Task: estimate the HSE06 hybrid DFT result for zincblende cuprous bromide.
Answer: theoretical E_gap 2.1 eV
As measured, it has a band gap of 3.05 eV (zinc blende, 298 K).

Task: estimate the DFT (PBE) result for GeN4Si2 (Pm, no. 6) ((100) biaxial strain, ε = +1.5%).
Answer: theoretical E_gap 3.2 eV

Q: What does GW (G0W0@PBE) give for Al2GaN4Sc (P-42m, no. 111)?
A: The theoretical E_gap is 4.2 eV.

Task: estimate the revPBE result for AsCd2I (P-6m2, no. 187) (P = 1 GPa).
Answer: theoretical E_gap 0.0 eV

Task: estimate the GW (G0W0@LDA) result for rhombohedral barium titanium oxide (P = 5 GPa).
Answer: theoretical E_gap 3.9 eV
As measured, BaTiO3 (P4mm) has a band gap of 3.3 eV (n-type).

Q: What does HSE06 hybrid DFT give for Cu2GaInO4 (P-3m1, no. 164) (fixed Cu2InAlO4 cell)?
A: The theoretical E_gap is 2.1 eV.

Task: estimate the PBEsol0 result for GaO3Sc (R3c, no. 161).
Answer: theoretical E_gap 5.9 eV

Task: estimate the HSE06 hybrid DFT result for epsilon-iron monosilicide (P2_13, no. 198) (uniaxial [001] strain of +1.6%) (remark: doubtful: the step to a band edge, which was taken from another method's bands, may not hold here).
Answer: theoretical E_gap 1.4 eV
As measured, unstrained FeSi (P213) has a band gap of 0.04 eV (approximate, correlated semiconductor, low-temperature gap).